First-principles data

* Ca-Pt compound Ca3Pt2 (space group P4/mbm): DFT (r2SCAN) energy of formation -0.87 eV/atom
* sodium vanadium nitride (NaV3N4) (space group P-3m1), (0001) face: DFT (r2SCAN) surface energy 1.17 J/m2